Calculated properties

AlAsGa₂N₂ (space group #20) was studied in DFT-PBEsol, where its lowest zone-center optical phonon frequency (negative if imaginary) equals 111.0 1/cm.

Within rSCAN, AgSnY (space group #186) (under biaxial strain of +3.6% in the (0001) plane) is found to have an electronic density of states near the Fermi level (within about 0.2 eV) of 0.158 states/eV per atom.

Within MN15, Bi₂CaO₆ (space group #162) (under biaxial strain of +0.5% in the (10-10) plane) is found to have a calculated minimum vertical band gap of 4.699 eV.

HfSnSeTe3 (space group Pm) was studied in rVV10, where its lowest zone-center optical phonon frequency (negative if imaginary) equals 37.60 1/cm.

LiSmS2 (space group Fd-3m) was studied in v2-sregTM, where its magnetic moment equals 1.25 μB/atom.

CHgN₂ (space group #14) (under 4 GPa pressure) was studied in optB88-vdW, where its m_h* (harmonic average over directions) equals 1.449 mₑ.

Bi₂HfP₂Ti₃ (space group #156) was studied in WC, where its calculated electronic band gap equals 0.00 eV.

NiTl2F6 (space group P-3m1) was studied in DFT-HSE06, where its calculated electronic band gap equals 1.95 eV.

Pt₅Sn₂ (space group #123) (-1% uniaxial strain parallel to [110]) was studied in DFT-r2SCAN, where its mean lateral strain ε_lat equals 0.327 %.

AlGa₂N₂P (space group #186) (-3% uniaxial strain parallel to [1-100]) was studied in rev-vdW-DF2, where its atomic volume equals 14.0 A^3/atom.

Ga₅Ru₂Sr (space group #71) (at the lattice parameters of SrCo₂Ga₅) was studied in DFT-PBEsol, where its mean nearest-neighbour distance equals 2.488 Å and its average of the 7 shortest interatomic distances from the Ru site equals 2.482 Å.

FeRe (space group #12) was studied in DFT-r2SCAN (remark: doubtful: a missing or small moment may come from starting with too little spin, or none), where its formation energy equals 0.36 eV atom⁻¹.

Au₅Zn (space group #189) (uniaxial strain ∥ [0001]: -1.5%, transverse dimensions constant) was studied in DFT-r2SCAN, where its mean nearest-neighbour distance equals 2.840 Å, its shortest center-to-vertex distance in the Au coordination polyhedron equals 2.813 Å and its first-shell Au bond distance (max.) equals 2.908 Å.

Within MACE-MPA-0 (machine-learned potential), InIr₂Nb₂ (space group #127) is found to have a lowest zone-center optical phonon frequency (negative if imaginary) of 48.80 1/cm.

Within DFT-r2SCAN, LiNb₃O₈ (space group #14) (remark: doubtful) is found to have a m_h* (harmonic average over directions) of 2.289 mₑ.

Sc4SbS3 (space group I4/mmm) was studied in MACE-MPA-0 (machine-learned potential), where its G_H equals 49.06 GPa, its VRH Young's modulus equals 122.2 GPa, its elastic constant C11 equals 191.5 GPa, its elastic constant C12 equals 19.72 GPa, its elastic constant C13 equals 23.08 GPa and its elastic constant C33 equals 206.7 GPa.

MnFePt2Ni4 (space group Pmm2) (+0.8% biaxial strain in the (001) plane) was studied in DFT-PBEsol, where its magnetic moment equals 1.21 μB/atom.

Al2SbP (space group I-42d) (at 2 GPa) was studied in TPSS, where its threshold energy for strong absorption (10 per micrometer) equals 2.462 eV, its optical reflectivity at a wavelength of 589 nm equals 32.50 %, its real part of the complex refractive index at 589 nm equals 3.633, its 589 nm extinction coefficient equals 0.255, its real part of the complex refractive index at 193 nm equals 1.181 and its 193 nm extinction coefficient equals 2.559.

Al₂AsGa₆P₂Sb₅ (space group #8) was studied in PET-OMAD-S (machine-learned potential), where its lowest zone-center optical phonon frequency (negative if imaginary) equals 41.81 1/cm.

Fe5CoRh2 (space group P42/mmc) was studied in DFT-PBEsol, where its energy relative to the ordered I4/mmm structure equals -11.26 meV per atom, its polycrystalline Poisson's ratio ν (Hill average) equals 0.303, its longitudinal wave speed c_L in a polycrystal equals 6.112 km/s, its speed of sound (shear waves, polycrystal) equals 3.249 km/s and its Debye temperature from elastic constants equals 470.6 K.

Co₂FeNi₂ (space group #160) (under biaxial strain of -0.75% in the (0001) plane) was studied in DFT-PBEsol, where its lattice parameter a equals 2.432 Å, its cell parameter along the c axis equals 30.49 Å, its ρ equals 9.288 g cm⁻³, its mean nearest-neighbour distance equals 2.432 Å, its shortest center-to-vertex distance in the Fe coordination polyhedron equals 2.432 Å and its first-shell Fe bond distance (max.) equals 2.496 Å.

Within DFT-PBEsol, Fe₃Rh₄Si (space group #139) (remark: doubtful: it relaxed to a cell whose proportions differ from the given one's by over 8%) is found to have a calculated electronic band gap of 0.00 eV.

Sc6IrCo5 (space group Cmmm) (+4.5% uniaxial strain along [001]) was studied in DFT-PBEsol, where its electronic density of states near the Fermi level (within about 0.4 eV) equals 0.512 states/eV per atom, its DOS spin polarization near E_F equals 1.03 % and its σ (uniaxial, tension positive) equals 5.240 GPa.

BaCaMnO₄ (space group #107) was studied in DFT-r2SCAN, where its atomic volume equals 13.2 A^3/atom.